{"formula": "BeTe", "sg": "No. 216", "case": "tensile axis ∥ [100], all other σij = 0", "xc": "DFT (PBEsol)", "remark": "past the first instability in r2SCAN", "true tensile stress (at 45% tensile strain) [GPa]": 24.7, "true tensile stress (at 47.5% tensile strain) [GPa]": 24.3, "true tensile stress (at 50% tensile strain) [GPa]": 22.5}